Relaxed structures from a DFT study of SiH3Cl adsorbed on Co/Si-terminated CoSi(100) precovered with 3.2 Me-amd per nm²

They can include metastable forms and reference structures, such as a clean host or a free molecule. Learned potentials proposed many of the starting structures, and made any amorphous part.

A slab (C20ClCo64H48N10Si65), relaxed in rev-vdW-DF2 with the first 64 atoms held:
208
Lattice="12.4992 0 0 0 12.4992 0 0 0 25" pbc="T T F"
Co 0 2.219 6
Co 6.25 2.219 6
Co 3.125 5.344 6
Co 9.374 5.344 6
Co 0 8.469 6
Co 6.25 8.469 6
Co 3.125 11.594 6
Co 9.374 11.594 6
Si 0.983 0 6.055
Si 7.232 0 6.055
Si 4.107 3.125 6.055
Si 10.357 3.125 6.055
Si 0.983 6.25 6.055
Si 7.232 6.25 6.055
Si 4.107 9.374 6.055
Si 10.357 9.374 6.055
Si 4.687 0.58 6.874
Si 10.937 0.58 6.874
Co 2.468 1.562 6.929
Co 8.718 1.562 6.929
Si 1.562 3.704 6.874
Si 7.812 3.704 6.874
Co 5.593 4.687 6.929
Co 11.842 4.687 6.929
Si 4.687 6.829 6.874
Si 10.937 6.829 6.874
Co 2.468 7.812 6.929
Co 8.718 7.812 6.929
Si 1.562 9.954 6.874
Si 7.812 9.954 6.874
Co 5.593 10.937 6.929
Co 11.842 10.937 6.929
Co 4.687 2.468 8.21
Co 10.937 2.468 8.21
Co 1.562 5.593 8.21
Co 7.812 5.593 8.21
Co 4.687 8.718 8.21
Co 10.937 8.718 8.21
Co 1.562 11.842 8.21
Co 7.812 11.842 8.21
Si 0.58 1.562 8.264
Si 6.829 1.562 8.264
Si 3.704 4.687 8.264
Si 9.954 4.687 8.264
Si 0.58 7.812 8.264
Si 6.829 7.812 8.264
Si 3.704 10.937 8.264
Si 9.954 10.937 8.264
Co 5.344 0 9.139
Co 11.594 0 9.139
Si 3.125 0.983 9.084
Si 9.374 0.983 9.084
Co 2.219 3.125 9.139
Co 8.469 3.125 9.139
Si 0 4.107 9.084
Si 6.25 4.107 9.084
Co 5.344 6.25 9.139
Co 11.594 6.25 9.139
Si 3.125 7.232 9.084
Si 9.374 7.232 9.084
Co 2.219 9.374 9.139
Co 8.469 9.374 9.139
Si 0 10.357 9.084
Si 6.25 10.357 9.084
Co 0.015 2.224 10.422
Co 6.272 2.217 10.418
Co 3.137 5.335 10.417
Co 9.389 5.344 10.427
Co 0.01 8.472 10.424
Co 6.265 8.476 10.423
Co 3.142 11.605 10.418
Co 9.396 11.608 10.423
Si 7.237 -0.001 10.5
Si 4.11 3.105 10.485
Si 10.357 3.111 10.495
Si 0.978 6.244 10.473
Si 7.241 6.244 10.489
Si 4.109 9.381 10.485
Si 10.359 9.371 10.498
Si 0.982 12.492 10.495
Si 4.705 0.559 11.319
Si 10.961 0.555 11.337
Si 1.595 3.68 11.309
Si 7.837 3.693 11.328
Co 5.606 4.657 11.282
Co 11.839 4.675 11.327
Si 4.694 6.813 11.292
Si 10.953 6.804 11.336
Co 2.479 7.766 11.292
Co 8.74 7.765 11.327
Si 1.563 9.918 11.297
Si 7.817 9.941 11.285
Co 5.606 10.919 11.348
Co 2.481 1.531 11.353
Co 8.735 1.543 11.357
Co 11.856 10.915 11.351
Co 4.724 2.467 12.594
Co 10.968 2.458 12.611
Co 1.595 5.608 12.573
Co 7.858 5.625 12.612
Co 4.726 8.719 12.574
Co 10.97 8.703 12.595
Co 1.608 11.795 12.581
Co 7.863 11.826 12.596
Si 0.612 1.515 12.802
Si 6.855 1.534 12.793
Si 3.721 4.665 12.783
Si 9.947 4.659 12.817
Si 0.575 7.78 12.831
Si 6.848 7.813 12.822
Si 3.736 10.926 12.83
Si 10.003 10.94 12.844
Co 8.48 9.336 13.328
Si 0.109 4 13.398
Si 6.306 4.075 13.417
Co 5.329 6.191 13.406
Si 3.215 7.171 13.444
Co 2.247 9.283 13.366
Co 2.254 3.041 13.497
Co 8.463 3.029 13.526
Co 5.396 12.422 13.466
Co 11.665 12.4 13.506
Si 3.176 0.876 13.595
Si 9.449 0.901 13.625
Co 11.607 6.081 13.558
Si 9.507 7.21 13.616
Si 0.089 10.265 13.628
Si 6.322 10.283 13.607
N 2.737 0.743 15.408
N 9.063 0.724 15.438
H 11.484 2.012 15.442
N 2.628 3.04 15.424
H 5.587 8.116 15.43
N 5.892 10.188 15.416
H 2.495 11.172 15.368
H 9.501 11.179 15.41
N 5.65 12.475 15.395
N 11.922 12.466 15.435
H 4.986 1.949 15.502
N 8.572 2.977 15.465
H 2.892 5.111 15.473
N 11.473 6.107 15.489
N 9.425 7.153 15.464
H 0.254 8.163 15.53
H 7.847 8.496 15.459
N 12.356 10.2 15.473
H 8.239 5.03 15.589
H 0.997 5.718 15.665
H 6.677 1.744 15.857
C 5.695 1.289 16.017
C 11.878 1.251 16.129
C 8.769 1.846 16.13
C 2.714 1.902 16.098
C 3.026 4.247 16.132
C 5.42 8.985 16.083
C 5.809 11.37 16.092
C 12.161 11.367 16.133
C 9.104 11.931 16.107
C 2.668 11.972 16.106
C 8.172 4.148 16.233
C 10.43 6.568 16.151
C 8.378 7.857 16.185
C 0.215 9.009 16.224
H 4.327 9.042 16.249
C 0.088 5.567 16.253
H 0.391 1.57 16.423
H 4.1 4.218 16.402
H 12.479 4.476 16.418
H 8.097 11.603 16.394
H 7.117 4.065 16.57
H 7.639 7.171 16.639
H 1.211 9.102 16.704
H 3.589 11.74 16.655
H 2.972 7.137 16.849
H 1.836 11.967 16.817
H 11.243 1.238 17.03
H 8.785 8.521 16.968
H 5.921 8.802 17.048
H 11.97 8.78 17.004
H 9.744 11.939 17
H 5.466 1.28 17.093
H 8.803 4.302 17.123
H 2.445 4.411 17.058
H 0.223 6.062 17.23
C 8.646 1.817 17.635
C 2.828 1.915 17.605
C 5.91 11.313 17.603
C 12.198 11.329 17.645
C 10.328 6.457 17.656
H 3.71 2.495 17.918
H 6.711 10.622 17.904
H 8.647 0.799 18.035
H 2.915 0.909 18.026
H 7.72 2.314 17.96
H 10.759 5.51 18.005
H 9.286 6.5 17.987
H 0.578 10.781 18.014
H 11.314 10.792 18.029
H 6.12 12.29 18.047
H 1.95 2.406 18.056
H 9.482 2.368 18.098
H 4.977 10.929 18.051
H 12.209 12.329 18.089
H 10.873 7.273 18.163
Si 3.273 7.131 18.302
Cl 5.119 6.221 18.602
H 3.357 8.519 18.838
H 2.259 6.355 19.07

A slab (C20ClCo64H48N10Si65), relaxed in rev-vdW-DF2 with the first 64 atoms held:
208
Lattice="12.4992 0 0 0 12.4992 0 0 0 30" pbc="T T F"
Co 0 2.219 6
Co 6.25 2.219 6
Co 3.125 5.344 6
Co 9.374 5.344 6
Co 0 8.469 6
Co 6.25 8.469 6
Co 3.125 11.594 6
Co 9.374 11.594 6
Si 0.983 0 6.055
Si 7.232 0 6.055
Si 4.107 3.125 6.055
Si 10.357 3.125 6.055
Si 0.983 6.25 6.055
Si 7.232 6.25 6.055
Si 4.107 9.374 6.055
Si 10.357 9.374 6.055
Si 4.687 0.58 6.874
Si 10.937 0.58 6.874
Co 2.468 1.562 6.929
Co 8.718 1.562 6.929
Si 1.562 3.704 6.874
Si 7.812 3.704 6.874
Co 5.593 4.687 6.929
Co 11.842 4.687 6.929
Si 4.687 6.829 6.874
Si 10.937 6.829 6.874
Co 2.468 7.812 6.929
Co 8.718 7.812 6.929
Si 1.562 9.954 6.874
Si 7.812 9.954 6.874
Co 5.593 10.937 6.929
Co 11.842 10.937 6.929
Co 4.687 2.468 8.21
Co 10.937 2.468 8.21
Co 1.562 5.593 8.21
Co 7.812 5.593 8.21
Co 4.687 8.718 8.21
Co 10.937 8.718 8.21
Co 1.562 11.842 8.21
Co 7.812 11.842 8.21
Si 0.58 1.562 8.264
Si 6.829 1.562 8.264
Si 3.704 4.687 8.264
Si 9.954 4.687 8.264
Si 0.58 7.812 8.264
Si 6.829 7.812 8.264
Si 3.704 10.937 8.264
Si 9.954 10.937 8.264
Co 5.344 0 9.139
Co 11.594 0 9.139
Si 3.125 0.983 9.084
Si 9.374 0.983 9.084
Co 2.219 3.125 9.139
Co 8.469 3.125 9.139
Si 0 4.107 9.084
Si 6.25 4.107 9.084
Co 5.344 6.25 9.139
Co 11.594 6.25 9.139
Si 3.125 7.232 9.084
Si 9.374 7.232 9.084
Co 2.219 9.374 9.139
Co 8.469 9.374 9.139
Si 0 10.357 9.084
Si 6.25 10.357 9.084
Co 0.015 2.224 10.423
Co 6.273 2.216 10.419
Co 3.137 5.334 10.416
Co 9.389 5.343 10.427
Co 0.01 8.472 10.424
Co 6.265 8.476 10.423
Co 3.142 11.607 10.419
Co 9.394 11.608 10.424
Si 4.111 3.103 10.486
Si 10.357 3.11 10.496
Si 0.978 6.244 10.471
Si 7.241 6.243 10.489
Si 4.109 9.382 10.484
Si 10.358 9.372 10.499
Si 0.983 12.493 10.498
Si 7.237 12.497 10.503
Si 4.707 0.557 11.324
Si 10.96 0.555 11.338
Si 1.596 3.68 11.31
Si 7.837 3.69 11.33
Co 5.607 4.655 11.283
Co 11.839 4.675 11.327
Si 4.695 6.812 11.29
Si 10.952 6.803 11.336
Co 2.48 7.767 11.289
Co 8.74 7.765 11.327
Si 1.564 9.921 11.296
Si 7.816 9.94 11.286
Co 5.606 10.917 11.35
Co 2.482 1.533 11.357
Co 8.734 1.541 11.36
Co 11.856 10.915 11.352
Co 4.726 2.464 12.597
Co 10.969 2.458 12.613
Co 1.595 5.61 12.57
Co 7.858 5.623 12.612
Co 4.726 8.716 12.571
Co 10.969 8.703 12.594
Co 1.611 11.799 12.586
Co 7.861 11.822 12.601
Si 0.614 1.516 12.807
Si 6.855 1.529 12.799
Si 3.722 4.667 12.779
Si 9.948 4.658 12.818
Si 0.575 7.782 12.825
Si 6.849 7.81 12.823
Si 3.736 10.927 12.832
Si 10.002 10.938 12.848
Co 8.479 9.333 13.331
Si 0.111 4.001 13.398
Si 6.306 4.073 13.418
Co 5.33 6.19 13.403
Si 3.215 7.17 13.439
Co 2.248 9.283 13.362
Co 8.462 3.029 13.529
Co 2.257 3.053 13.5
Co 5.396 12.412 13.477
Co 11.664 12.4 13.508
Si 3.178 0.886 13.602
Si 9.45 0.902 13.627
Co 11.61 6.081 13.555
Si 9.509 7.208 13.617
Si 0.091 10.266 13.625
Si 6.314 10.27 13.614
N 9.063 0.726 15.442
N 2.741 0.772 15.419
N 2.642 3.073 15.43
H 5.57 8.085 15.428
N 5.864 10.157 15.423
H 2.592 11.192 15.388
H 9.478 11.177 15.411
N 5.636 12.446 15.406
N 11.917 12.457 15.439
H 5.034 1.94 15.489
H 11.479 2.003 15.453
N 8.569 2.979 15.468
H 2.941 5.145 15.483
N 11.488 6.109 15.484
N 9.436 7.15 15.466
H 0.263 8.157 15.515
H 7.855 8.49 15.472
N 12.363 10.194 15.467
H 8.236 5.032 15.593
H 1.013 5.721 15.645
C 5.684 1.252 16.044
H 6.69 1.673 15.966
C 11.876 1.24 16.137
C 8.772 1.849 16.134
C 2.713 1.935 16.105
C 3.047 4.278 16.144
C 5.412 8.945 16.094
C 5.789 11.336 16.101
C 12.158 11.355 16.132
C 9.096 11.934 16.111
C 2.677 12.005 16.126
C 8.179 4.15 16.239
C 0.111 5.579 16.245
C 10.447 6.57 16.15
C 8.394 7.853 16.194
C 0.233 9.001 16.213
H 4.325 8.986 16.297
H 0.39 1.558 16.426
H 4.117 4.229 16.429
H 0.002 4.491 16.427
H 8.087 11.618 16.407
H 7.129 4.064 16.591
H 7.659 7.164 16.652
H 1.233 9.089 16.682
H 3.566 11.821 16.743
H 1.797 11.969 16.774
H 11.246 1.226 17.041
H 8.804 8.517 16.976
H 5.941 8.757 17.044
H 11.996 8.769 16.999
H 9.743 11.934 16.999
H 5.377 1.239 17.101
H 8.823 4.307 17.12
H 2.459 4.458 17.061
H 0.259 6.09 17.213
C 8.664 1.824 17.641
C 2.795 1.949 17.614
C 5.901 11.279 17.611
C 12.185 11.307 17.644
C 10.352 6.463 17.654
H 3.703 2.478 17.945
H 6.712 10.595 17.902
H 8.682 0.807 18.044
H 2.812 0.943 18.042
H 7.734 2.308 17.974
H 1.938 2.494 18.04
H 10.799 5.527 18.013
H 9.306 6.484 17.98
H 0.569 10.768 18.014
H 11.306 10.752 18.016
H 9.497 2.386 18.094
H 4.976 10.886 18.065
H 6.108 12.257 18.054
H 12.176 12.303 18.097
H 10.874 7.293 18.16
H 6.934 5.702 19.325
H 7.485 8.003 19.926
Si 7.284 6.622 20.44
Cl 9.062 5.969 21.276
H 6.237 6.604 21.493

A slab (C20Co64H45N10Si64), relaxed in rev-vdW-DF2 with the first 64 atoms held:
203
Lattice="12.4992 0 0 0 12.4992 0 0 0 25" pbc="T T F"
Co 0 2.219 6
Co 6.25 2.219 6
Co 3.125 5.344 6
Co 9.374 5.344 6
Co 0 8.469 6
Co 6.25 8.469 6
Co 3.125 11.594 6
Co 9.374 11.594 6
Si 0.983 0 6.055
Si 7.232 0 6.055
Si 4.107 3.125 6.055
Si 10.357 3.125 6.055
Si 0.983 6.25 6.055
Si 7.232 6.25 6.055
Si 4.107 9.374 6.055
Si 10.357 9.374 6.055
Si 4.687 0.58 6.874
Si 10.937 0.58 6.874
Co 2.468 1.562 6.929
Co 8.718 1.562 6.929
Si 1.562 3.704 6.874
Si 7.812 3.704 6.874
Co 5.593 4.687 6.929
Co 11.842 4.687 6.929
Si 4.687 6.829 6.874
Si 10.937 6.829 6.874
Co 2.468 7.812 6.929
Co 8.718 7.812 6.929
Si 1.562 9.954 6.874
Si 7.812 9.954 6.874
Co 5.593 10.937 6.929
Co 11.842 10.937 6.929
Co 4.687 2.468 8.21
Co 10.937 2.468 8.21
Co 1.562 5.593 8.21
Co 7.812 5.593 8.21
Co 4.687 8.718 8.21
Co 10.937 8.718 8.21
Co 1.562 11.842 8.21
Co 7.812 11.842 8.21
Si 0.58 1.562 8.264
Si 6.829 1.562 8.264
Si 3.704 4.687 8.264
Si 9.954 4.687 8.264
Si 0.58 7.812 8.264
Si 6.829 7.812 8.264
Si 3.704 10.937 8.264
Si 9.954 10.937 8.264
Co 5.344 0 9.139
Co 11.594 0 9.139
Si 3.125 0.983 9.084
Si 9.374 0.983 9.084
Co 2.219 3.125 9.139
Co 8.469 3.125 9.139
Si 0 4.107 9.084
Si 6.25 4.107 9.084
Co 5.344 6.25 9.139
Co 11.594 6.25 9.139
Si 3.125 7.232 9.084
Si 9.374 7.232 9.084
Co 2.219 9.374 9.139
Co 8.469 9.374 9.139
Si 0 10.357 9.084
Si 6.25 10.357 9.084
Co 0.011 2.201 10.415
Co 6.266 2.213 10.416
Co 3.144 5.352 10.422
Co 9.361 5.356 10.439
Co 0.022 8.484 10.426
Co 6.262 8.491 10.389
Co 3.139 11.582 10.425
Co 9.395 11.601 10.427
Si 4.104 3.103 10.477
Si 10.354 3.12 10.469
Si 0.989 6.262 10.477
Si 4.108 9.351 10.531
Si 10.367 9.383 10.491
Si 0.99 12.473 10.5
Si 7.24 12.491 10.479
Si 7.211 6.292 10.551
Si 4.7 0.545 11.318
Si 10.967 0.549 11.324
Co 2.485 1.505 11.319
Co 8.713 1.567 11.329
Si 1.557 3.685 11.266
Si 7.814 3.697 11.328
Co 5.605 4.613 11.317
Co 11.842 4.66 11.276
Si 4.722 6.831 11.28
Si 10.947 6.823 11.288
Co 8.754 7.815 11.332
Si 1.593 9.93 11.339
Si 7.83 9.896 11.347
Co 5.592 10.915 11.342
Co 2.498 7.786 11.355
Co 11.87 10.913 11.362
Co 4.708 2.44 12.565
Co 10.967 2.478 12.568
Co 1.57 5.591 12.561
Co 7.798 5.602 12.642
Co 10.989 8.72 12.595
Co 1.611 11.837 12.624
Co 7.869 11.844 12.583
Co 4.761 8.657 12.683
Si 0.587 1.509 12.788
Si 6.836 1.537 12.813
Si 3.701 4.664 12.8
Si 9.954 4.657 12.782
Si 0.609 7.801 12.82
Si 3.718 10.917 12.833
Si 9.994 10.892 12.814
Co 2.182 3.075 13.329
Co 5.342 6.145 13.289
Si 9.461 0.93 13.423
Si 0.065 4.048 13.413
Co 11.571 6.179 13.389
Si 9.45 7.152 13.437
Si 6.338 10.257 13.397
Co 8.496 3.039 13.537
Co 2.304 9.244 13.488
Co 5.377 12.374 13.539
Co 11.607 12.391 13.536
Si 3.238 0.933 13.596
Si 6.304 3.955 13.581
Si 3.167 7.072 13.605
Co 8.489 9.275 13.569
Si 0.12 10.273 13.633
Si 6.845 7.728 13.755
N 5.389 0.225 15.431
N 8.473 3.498 15.424
H 4.113 3.583 15.387
N 6.179 3.726 15.422
H 2.281 4.88 15.358
N 2.728 6.915 15.416
H 0.119 8.03 15.382
N 2.624 9.205 15.414
H 7.392 12.184 15.446
N 3.212 0.984 15.454
H 1.259 1.669 15.462
H 10.555 3.67 15.46
N 8.42 9.471 15.523
N 12.28 10.086 15.453
H 9.589 11.195 15.52
H 2.38 11.262 15.527
N 11.765 12.33 15.475
H 11.556 1.896 15.593
H 5.295 6.452 15.624
N 6.863 7.792 15.607
C 4.343 0.651 16.117
C 7.345 3.671 16.099
C 4.91 3.76 16.123
C 9.707 3.824 16.133
C 2.216 5.718 16.065
C 2.742 8.087 16.1
C 12.213 8.774 16.079
C 2.826 10.457 16.119
C 12.021 11.218 16.147
C 11.38 1.016 16.221
C 2.06 1.479 16.187
C 7.665 8.667 16.246
C 9.185 10.473 16.238
H 3.906 10.668 16.213
C 6.605 12.418 16.168
H 1.145 5.83 16.325
H 11.168 8.473 16.283
H 10.294 0.993 16.444
H 9.724 4.89 16.431
C 5.989 6.913 16.351
H 4.723 4.728 16.613
H 2.269 2.432 16.71
H 6.953 0.772 16.781
H 10.021 10.01 16.778
H 6.465 11.541 16.831
H 1.694 0.744 16.924
H 4.848 2.975 16.886
H 6.541 6.105 16.855
H 9.854 3.208 17.038
H 2.77 5.448 16.981
H 0.292 8.712 17.012
H 8.582 11.021 16.982
H 5.387 7.453 17.096
H 2.372 10.462 17.126
H 11.927 1.151 17.169
C 4.38 0.693 17.628
C 7.376 3.815 17.603
C 2.935 8.095 17.599
C 12.027 11.217 17.659
C 7.679 8.706 17.754
H 7.984 4.685 17.899
H 3.756 8.775 17.873
H 5.329 1.102 17.998
H 6.377 3.936 18.032
H 3.176 7.098 17.981
H 0.386 11.799 18.034
H 4.301 12.166 18.027
H 3.561 1.281 18.052
H 7.85 2.932 18.062
H 2.037 8.45 18.13
H 8.68 8.946 18.134
H 6.989 9.478 18.138
H 12.102 10.208 18.074
H 11.118 11.686 18.062
H 7.371 7.745 18.18
